{"formula": "monoclinic ZrO2", "case": "Si–N defect pair (Si_Zr–N_O), charge +3, on the O site with 3 Zr at 2.05 to 2.16 Å, atom: Zr with 6 O at 2.03 to 2.23 Å and 1 N at 2.57 Å, 2.2 Å from the defect", "xc": "HSE06 ΔSCF on r2SCAN geometries", "remark": "such values missed their lab check, which had only other elements", "Zr 3d core-level shift relative to the perfect crystal [eV]": 0.64}
{"formula": "an O vacancy holding one H in amorphous In-Ga-Zn oxide (In:Ga:Zn = 4:2:3)", "case": "charge -1, with H bonded to Ga at 1.57 Å, Zn at 2.13 Å, and 2.52 Å from the nearest O", "xc": "r2SCAN", "remark": "a learned potential made the glass; this method's wavenumbers just missed their lab check", "highest hydrogen mode frequency, harmonic [cm⁻¹]": 1850, "net Bader charge of H [e]": -0.45}
{"formula": "amorphous SiO2 with 4.1 OH/nm²", "case": "reaction O-H* + Hf(NMe2)4 → O-Hf(NMe2)3* + HNMe2 (Hf(NMe2)4 = tetrakis(dimethylamido)hafnium) at a full inhibitor layer of pivalic acid (bound by tBuCOOH + OH* → C5H9O2* + H2O; 2.8 per nm²), less one molecule per cell,, 1.45 nm² supercell", "xc": "HSE06-D3(BJ)//r2SCAN+rVV10", "remark": "not checked against measurements; one patch of a glass that a learned potential made; the slab has a lower form", "ΔE_r for forming the adsorbed products from the non-interacting reactants [eV]": -1.97, "reaction energy from the separated reactants to the separated products [eV]": -1.36}
{"formula": "amorphous Ta2O5 with 4.7 OH per nm²", "case": "reaction OH* + BuPO3H2 → O2P(OH)Bu* + H2O (BuPO3H2 = butylphosphonic acid), 1.27 nm² cell", "xc": "ωB97M-V//r2SCAN+rVV10", "remark": "not checked against measurements; one patch of a glass that a learned potential made; the slab has a lower form", "ΔE_r for forming the adsorbed products from the non-interacting reactants [eV]": -2.23, "reaction energy from the separated reactants to the separated products [eV]": -0.93, "desorption energy of the gaseous by-product [eV]": 1.30}
{"formula": "cubic BAs", "sg": "No. 216", "case": "In atom occupying a B lattice site (In_B), charge state q = 0", "xc": "HSE06 (partly with r2SCAN force constants) + T-matrix and Boltzmann transport", "remark": "the same calculation in r2SCAN missed its lab check; from a small supercell, whose images affect the defect strongly", "defect concentration giving Δκ_L/κ_L,0 = −10% at 300 K [cm⁻³]": 4.3e+17, "defect concentration giving Δκ_L/κ_L,0 = −50% at 300 K [cm⁻³]": 4.5e+18}
{"formula": "gaseous Zn(tBu)2", "case": "name: bis(tert-butyl)zinc", "xc": "binary-encounter-Bethe (BEB) theory on Hartree-Fock orbitals with an ωB97M-V threshold", "remark": "not checked against measurements", "8 eV total electron ionisation (EI) cross-section [Å²]": 0.0331, "10 eV total electron ionisation (EI) cross-section [Å²]": 0.492, "12 eV total electron ionisation (EI) cross-section [Å²]": 1.14, "15 eV total electron ionisation (EI) cross-section [Å²]": 3.16, "20 eV total electron ionisation (EI) cross-section [Å²]": 8.44, "30 eV total electron ionisation (EI) cross-section [Å²]": 16.4}
{"formula": "gas-phase reaction GaMe2Ph → GaMe2 + Ph", "xc": "PBE0-D3(BJ)", "r(Ga-C), leaving ligand, reactant geometry [Å]": 1.955, "total Wiberg-Mayer bond order to the leaving ligand": 0.85, "relaxed bond force constant k_relaxed for the bond that dissociates [N/m]": 240, "atoms-in-molecules (AIM) charge on the leaving ligand in the reactant [e]": -0.46, "D_e to unrelaxed fragments [kJ/mol]": 379}
{"formula": "the reaction CH2N* → HCN* + H* on Ni/Si-terminated NiSi(010) (axes b < a < c)", "xc": "r2SCAN+rVV10//rev-vdW-DF2", "remark": "not checked against measurements", "reaction energy with each species adsorbed separately [eV]": -0.03}
{"formula": "diamond-cubic Ge", "case": "substitutional N (N_Ge), lowest-energy structure taken separately for each charge", "xc": "r2SCAN", "isotropic elastic dipole in charge state 0 (positive for lattice expansion) [eV]": -9.7}
{"formula": "amorphous In-Ga-Zn oxide (In:Ga:Zn = 10:1:1)", "case": "O atom (bonded to 3 In and 1 Zn; 3.06 Å from the defect) at an O vacancy holding two H (charge 0; as two H on metals; the missing O was bonded to 4 In; nearest metals In at 2.1 Å, In at 2.2 Å, In at 2.3 Å, In at 2.3 Å and In at 3.4 Å)", "xc": "r2SCAN", "remark": "not checked against measurements; a learned potential made the glass; with the core hole its sign may differ", "initial-state contribution to the O 1s binding energy shift from the average over O atoms in the defect-free film [eV]": 0.12, "defect-induced initial-state shift in the O 1s binding energy of the same atom [eV]": 0.02}
{"formula": "gaseous Sr(O2CH)", "case": "name: (formato)strontium", "xc": "ωB97M-V//ωB97X-D3(BJ)", "remark": "not checked against measurements", "ionisation energy (vertical) [eV]": 5.15, "first adiabatic ionization energy [eV]": 5.05, "E(neutral) − E(anion) with both at the neutral equilibrium geometry [eV]": 0.76, "EA_adiab [eV]": 0.82, "vertical photodetachment energy of the anion [eV]": 0.87}
{"formula": "a-C:H with a hydrogen content of 36 at.% (simulation cell C96H54)", "case": "one H2O molecule, deepest energy well in a single cell, centered 2.55 Å from the closest atom of the undisturbed matrix, with a closest H–H contact of 2.18 Å", "xc": "PBE0-D3(BJ) on r2SCAN+rVV10 geometries", "remark": "not checked against measurements; the glass is a bond-switching model; for the intact gas, which may also react with the glass", "energy of solution from the gas phase (negative if energetically favourable) [eV]": -0.49}
{"formula": "non-crystalline Ga-Zn oxide of metal composition Ga:Zn = 1:1", "case": "O atom (bonded to 2 Ga and 1 Zn; 2.89 Å from the defect) at an O vacancy holding two H (charge 0; as two H on metals; the missing O was bonded to 2 Ga and 2 Zn; nearest metals Ga at 1.9 Å, Zn at 2.3 Å, Zn at 2.7 Å, Zn at 3.0 Å and Ga at 3.0 Å)", "xc": "r2SCAN", "remark": "not checked against measurements; a learned potential made the glass; with the core hole its sign may differ", "initial-state contribution to the O 1s binding energy shift from the average over O atoms in the defect-free film [eV]": -0.26, "defect-induced initial-state shift in the O 1s binding energy of the same atom [eV]": -0.31}
{"formula": "aqueous [TiCl(OH)4]⁻ ion", "case": "trigonal bipyramid, spin singlet", "xc": "B3LYP-D4/C-PCM with no outer waters", "Ti–Cl bond distance [Å]": 2.628, "shortest bond distance r(Ti–OH) [Å]": 1.839, "longest Ti–OH bond [Å]": 1.864}
{"formula": "gas-phase dissociative ionization e⁻ + EtCOOH → C2H5⁺ + HOCO + 2 e⁻", "case": "parent molecule: propionic acid", "xc": "CCSD(T)//ωB97X-D3(BJ)", "thermochemical threshold at 0 K [eV]": 12.11}
{"formula": "the gas-phase dissociative ionization e⁻ + LaCl2I → LaClI⁺ + Cl + 2 e⁻", "xc": "CCSD(T)//ωB97X-D3(BJ)", "remark": "not checked against measurements", "thermochemical threshold at 0 K [eV]": 11.23}
{"formula": "amorphous TiO2 with 4.1 OH/nm²", "case": "reaction Ru(tmm)(CO)3 → Ru(tmm)(CO)2* + CO (Ru(tmm)(CO)3 = tricarbonyl(trimethylenemethane)ruthenium) at a full inhibitor layer of butanethiol (bound by BuSH + OH* → C4H9S* + H2O; 2.7 per nm²), 1.46 nm² supercell", "xc": "r2SCAN+rVV10", "remark": "one patch of a glass that a learned potential made", "d_TS(Ru–O), reacting atoms [Å]": 2.65, "d_TS(Ru–C), reacting atoms [Å]": 2.80}
{"formula": "Ni2Al3", "sg": "P-3m1", "case": "C on Al's site, the 1a Al site", "xc": "LAK + defect scattering theory", "remark": "not checked against measurements", "orientationally averaged specific residual resistivity (dilute limit) [μΩ cm per at.%]": 11.2}
{"formula": "SrRh2Ge2", "sg": "No. 139", "case": "r2SCAN-optimized geometry", "xc": "LAK + Boltzmann transport with a constant relaxation time", "remark": "the same calculation in r2SCAN missed its lab check on Hall coefficients for a constant mean free path; the mean Hall coefficient's sign depends on the scattering that is assumed", "weak-field ordinary Hall coefficient at 295 K with the magnetic field along the a axis [×10⁻¹⁰ m³/C]": 4.88, "low-field ordinary Hall coeff. (295 K, B ∥ c, n-type negative) [×10⁻¹⁰ m³/C]": -3.82, "ordinary Hall effect (OHE) coefficient averaged over orientations at 295 K (weak field, negative for electrons) [×10⁻¹⁰ m³/C]": 1.98}
{"formula": "bare Si(100), with buckled dimers (p(2×2))", "case": "I atom (bonded to Si) of intact adsorbed SiH2I2, coverage 0.85 per nm²", "xc": "r2SCAN ΔSCF on r2SCAN+rVV10 geometries", "remark": "not checked against measurements; at best metastable, as a reacted form is lower", "I 3d5/2 core-electron binding energy shift (ΔCEBE) relative to I bound to Si in an isolated SiH2I2 molecule [eV]": -1.02, "initial-state contribution to the I 3d5/2 core-level shift relative to I bonded to Si in gas-phase SiH2I2 [eV]": 0.75, "final-state term of ΔBE(I 3d5/2) vs. gas-phase SiH2I2 (reference I bonded to Si) [eV]": -1.77}
{"formula": "MoO2Br2 adsorbed on Mo(110) precovered with 5.3 H per nm²", "case": "1.12 nm² cell", "xc": "rev-vdW-DF2", "remark": "this method missed its lab check on clean surfaces; it may split as it lands", "adsorption energy, with more negative values meaning stronger binding [eV]": -5.34, "weakening of adsorption relative to the clean surface (positive if weaker) [eV]": 0.10}
{"formula": "Ru-doped Ir Σ5 (210)[001] symmetric tilt grain boundary (fcc)", "case": "most energetically favourable site, 1 impurity atom per 0.83 nm²", "xc": "r2SCAN", "solute-to-nearest-Ir distance for the Ru solute [Å]": 2.60, "Bader charge of the ruthenium solute [e]": 0.39, "Voronoi atomic volume of segregated Ru [Å^3]": 14.1}
{"formula": "Rb2Zn5Sb4", "sg": "Cmcm", "case": "r2SCAN structure, axes b < a < c", "xc": "r2SCAN + Boltzmann transport with a constant mean free path", "remark": "this method missed its lab check; without dispersion, so weakly bound layers or chains may lie too far apart; its Fermi surface is small, so slight doping could change this greatly; it has a gap, or nearly one, in some functional, so may be no metal; a component's sign depends on the scattering that is assumed; the bands' parts of the mean Hall coefficient nearly cancel, so unequal scattering could change even its sign; so anisotropic that a polycrystal's value can lie far from the mean", "weak-field ordinary Hall coefficient at 295 K with the magnetic field along the a axis [×10⁻¹⁰ m³/C]": -463, "295 K ordinary Hall coeff. (low field, B along b, − for electrons, + for holes) [×10⁻¹⁰ m³/C]": -332, "low-field ordinary Hall coeff. (295 K, B ∥ c, n-type negative) [×10⁻¹⁰ m³/C]": 244, "ordinary Hall effect (OHE) coefficient averaged over orientations at 295 K (weak field, negative for electrons) [×10⁻¹⁰ m³/C]": -184}
{"formula": "freestanding (001)-oriented HfO2 thin film 6 cation layers thick, cut from the ferroelectric orthorhombic Pca2_1 phase", "case": "1×2 slab, polar c axis, OH⁻ and H⁺ adsorbed on the positive and negative faces respectively, 3 of each per 52 Å² cell", "xc": "one-shot HSE06 on r2SCAN+rVV10 orbitals and geometries", "remark": "not checked against measurements; sensitive to the arrangement of H; the k-mesh can miss a band edge", "electron affinity E_vac − E_C (bulk E_C, surface with positive bound polarization charge) [eV]": 1.93, "electron affinity of the P− face measured from the bulk E_C [eV]": 1.20}
{"formula": "aqueous oxidation of the Si-H bond of Si(SiH3)(CH3)(OH)-H (a cluster model of silicon with carbon) by HO2⁻", "case": "3 additional explicit water molecules, 1 M etchant, stepwise oxidation", "xc": "ωB97M-V/SMD//B3LYP-D4", "remark": "this method missed its lab check; the change with temperature is unreliable", "free energy of activation ΔG_act (80 °C, max. rise from reactants or any prior minimum) [kJ/mol]": 70.8, "log10 of the Eyring rate constant per bond (s⁻¹) at 80 °C and 1 M etchant": 2.4}
{"formula": "Ti5Si3", "sg": "P63/mcm", "case": "O trapped at a vacancy of Si, O next to 3 Ti, including the vacancy's formation, O taken from H2O with release of H2, removed Si referred to the pure element", "xc": "PBEsol on rescaled r2SCAN geometries", "remark": "not checked against measurements; a site further from the vacancy may bind it more", "energy of solution ΔE_sol (ZPE not included) [eV]": 1.93, "ΔE_sol (with r2SCAN ZPE correction) [eV]": 1.69}
{"formula": "zinc-blende SiGe", "sg": "F-43m", "case": "C on Si's site next to interstitial H, an ordered alloy, charge 0, spin 1/2, about C3v symmetry, nucleus: Ge with 4 Si at 2.39 to 2.40 Å, 7.54 Å from the atom with the most spin, mean of 3 alike", "xc": "PBEsol on HSE06 geometries", "remark": "the isotropic part lacks core polarization", "⁷³Ge Fermi contact hyperfine interaction [MHz]": -3.27, "⁷³Ge axial hyperfine parameter b (defined by A∥ = a + 2b) [MHz]": -0.36}
{"formula": "gas-phase ion-pair formation e⁻ + CoMe(CO) → CoMe⁻ + CO⁺ + e⁻", "xc": "r2SCAN-D4//ωB97X-D3(BJ)", "remark": "not checked against measurements; a ground state's spin is unsure", "thermochemical threshold at 0 K [eV]": 15.02}
{"formula": "an isolated pair of neutral Ga and Ru atoms", "case": "lowest electronic state found, relative to the separate atoms", "xc": "scalar-relativistic MP2", "remark": "not checked against measurements", "V(r = 0.9 Å) [eV]": 225.4, "V(r = 1 Å) [eV]": 141.7, "V(r = 1.1 Å) [eV]": 89.41, "V(r = 1.3 Å) [eV]": 34.65, "V(r = 1.4 Å) [eV]": 20.95, "V(r = 1.5 Å) [eV]": 11.86}
{"formula": "gaseous AlH(OH)2", "case": "name: hydridodihydroxoaluminium", "xc": "ωB97M-V without VV10//ωB97X-D3(BJ)", "remark": "not checked against measurements", "static isotropic electronic polarizability α_iso [Å^3]": 5.08}
{"formula": "bare Cu(111)", "case": "reaction [C6H13S]* + Hf(NMe2)4 → NMe2* + [C6H13S]Hf(NMe2)3 (Hf(NMe2)4 = tetrakis(dimethylamido)hafnium) at a full inhibitor layer of hexanethiol (bound by HexSH → C6H13S* + ½ H2; 6.1 per nm²), less one molecule per cell,, 1.48 nm² cell, gas at 10 Pa", "xc": "transition-state theory on rev-vdW-DF2//r2SCAN+rVV10", "remark": "not checked against measurements; from a constrained structure, not a true saddle; the final products' energy is unknown; with estimated vibrations", "log10(net TOF / s⁻¹) at 150 °C, without competing reactions": -72.0, "log10(net TOF / s⁻¹) at 250 °C, without competing reactions": -59.3, "log10(net TOF / s⁻¹) at 350 °C, without competing reactions": -50.6}
{"formula": "amorphous In-Ga oxide (In:Ga = 3:1)", "case": "O atom (of a hydroxyl; neighbours Ga at 1.92 Å (which has 5 O), In at 2.14 Å (6 O), In at 2.25 Å (6 O); H at 1.021 Å; 1.02 Å from the defect) at interstitial H (charge +1; as a hydroxyl; nearest metals Ga at 2.4 Å, In at 2.5 Å, Ga at 2.5 Å, In at 2.5 Å and In at 2.6 Å)", "xc": "HSE06 ΔSCF on r2SCAN geometries", "remark": "a learned potential made the glass; the structure isn't a minimum in HSE06; without the cell's charged background, about 0.2 eV higher per unit of positive charge", "O 1s core-level binding energy shift relative to the O average in the defect-free film [eV]": 1.34}